Calculated properties

pristine Al(111), Cl atom (bonded to Mo) of intact adsorbed MoCl5, surface concentration Γ = 0.91 nm⁻² | r2SCAN on r2SCAN+rVV10 geometries (remark: may be in another magnetic state) | ground-state Bader charge of Cl -0.49 e
bare Si0.5Ge0.5(100), with buckled dimers (p(2×2)), Cl atom (bonded to Mo, and to Si of the surface) of intact adsorbed MoO2Cl2, coverage 0.82 per nm² | r2SCAN on r2SCAN+rVV10 geometries (remark: one random arrangement of the alloy; at best metastable, as a reacted form is lower; less sure, as electrons probably drifted into a level that the hole pulls down) | Bader atomic charge q(Cl) in the core-hole final state, hole charge counted -0.04 e | core-hole-induced increase in the adsorbate's Bader electron count (overestimates CT) 0.33